Computed values

r²SCAN on r²SCAN+rVV10 geometries gives a surface W atom (bonded to 10 W, and to O, C and Mo of the adsorbate; 0.1 Å above the adsorbate-free surface's top heavy atom) beside the adsorbed product of the step Mo(CO)6 → Mo(CO)5* + CO* on bare W(110) slab (areal coverage of 0.88 per square nanometer) (remark: the product may have lower forms) a Bader effective charge of tungsten in the ground state of 0.28 e and a Q_Bader of W (final state, incl. core-hole charge) of -0.28 e. RPBE//rev-vdW-DF2 gives the reaction Ru(tmm)(CO)3* → Ru(CH2C(CH)CH2)(CO)3* + H* on Ru/Si-terminated CsCl-type RuSi(110) precovered with 2.4 tmm per nm² (1.7 nm² cell, tmm: trimethylenemethane) a saddle-point energy with respect to the gaseous reactant of 2.59 eV and a transition-state destabilization relative to the clean surface, both energies referenced to the gas (positive = less stable) of 0.90 eV. r²SCAN with HSE06 band edges predicts that a B-on-O substitution in Dy2O3 (#206) (remark: the host's gap may be too narrow; the carriers probably lie mostly on the host's atoms; 4f levels left out) has a transition level ε(+3/+2) measured from the VBM of 3.50 eV, a transition level ε(+3/+2) measured down from the CBM of 1.95 eV, a transition level ε(+2/0) measured from the VBM of 4.11 eV and a transition level ε(+2/0) measured down from the CBM of 1.34 eV. HSE06 on r²SCAN geometries (VASP) gives interstitial sodium at an intrinsic stacking fault on the (111) plane of InAs (#216) (net charge +1, measured from its minimum-energy bulk position on whichever side of the polar fault is lower in energy) (remark: not checked against measurements; uncertain by about 0.005 eV from the potential step across the fault) a relative defect energy ΔE at a site with 3 arsenic and 3 indium neighbours, 1.7 Å from the fault mid-plane on the cation-face side of -0.250 eV.